Calculated properties

Sc₃ZrGeAs₃ (Pm3̄m) was studied in r2SCAN, where its energy of formation equals -1.3 eV per atom.

CrIr₂Ag (P4/mmm) was studied in r2SCAN, where its energy of formation equals -0.1 eV per atom.

Within r2SCAN, SnGe₅Si (R3̄m) is found to have an energy of formation of 0.1 eV per atom.

Ba3La2Sb4 (P-1) was studied in r2SCAN, where its energy of formation equals -1.4 eV per atom.

NiPd₂O₃ (Cm) was studied in r2SCAN+U, where its energy of formation equals -0.8 eV per atom.

Within r2SCANh, Sr₃Sm₄O₉ (R3) is found to have an energy of formation of -3.4 eV per atom.

Ba₃ScRhBi₄ (Cm) was studied in r2SCAN, where its energy of formation equals -0.9 eV per atom.

YMgAuO₃ (R3m) was studied in r2SCAN, where its energy of formation equals -2.6 eV per atom.